Simulation summary

| crystal | case | method | remark | core-level O 1s binding energy (from the vacuum level of the adsorbate-free surface, calibrated to one measured line) [eV] | core-level O 1s binding-energy shift (relative to the substrate's own line) [eV] |
|---|---|---|---|---|---|
| clean monoclinic HfO$_2$($\bar{1}$11) surface | surface O atom (bonded to 3 Hf, and to Cl of the adsorbate; 0.5 Å below the adsorbate-free surface's top heavy atom) beside intact adsorbed ClF3, surface coverage 0.76 nm⁻² | PBEsol ΔSCF on r2SCAN+rVV10 geometries | its lab check passed, but had no case like this; at best metastable, as a reacted form is lower | 536.41 | 0.75 |